Calculated properties

| crystal | space group | method | n-type doping limit below the conduction-band bottom [eV] |
|---|---|---|---|
| lutetium indium oxide LuIn3O6 | R-3, no. 148 | the study of doping limits (r2SCAN, against HSE06's band edges) | -1.23 |